Computed values

NaYMgWO6 (space group P2_1, no. 4), V(O)⁰ center
functional: r2SCAN+U
change of the net moment by a vacancy: 0.00 μB

ScHfAl (space group Cmmm, no. 65)
functional: r²SCAN
energy of formation: -0.23 eV/atom

MnBeZn4In12Sn6Sb24 (space group P1, no. 1)
functional: r2SCAN+rVV10
volume: 32.7 Å³/atom

PtGe2 (space group Pnnm, no. 58)
functional: r²SCAN
energy of formation: -0.33 eV/atom

PtGe (space group P6_3/mmc, no. 194)
functional: r²SCAN
shear modulus: 50 GPa
Young's modulus: 137 GPa

TaTeSe(0001) (space group P-3m1, no. 164)
functional: PBEsol
surface energy: 0.04 J/m2

TiFe3Co8Si4 (space group Pm-3m, no. 221)
functional: r²SCAN
largest atomic moment: 3.11 μB
magnetisation: 1.30 T
size of the spin polarisation at Fermi level: 98 %
lead of parallel spins over the best other order: 127 meV per magnetic atom

La3MgGa3Ge2O14 (space group P321, no. 150)
functional: r²SCAN
energy of formation: -2.68 eV/atom

CoSc2HfO6 (space group Ibca, no. 73)
functional: r2SCAN+U
remark: the magnetic order is undecided
net moment: 0.00 μB/atom

MoCd7As16 (space group I222)
functional: r²SCAN
shear modulus: 17 GPa
Young's modulus: 46 GPa

Mg5InAl9Te20(121) (space group I-4, no. 82)
functional: r2SCAN+rVV10
surface energy: 0.52 J/m2

CsV7Cr2Sn7Sb4 (space group Cmmm, no. 65)
functional: r2SCAN+rVV10
theoretical band gap: 0.00 eV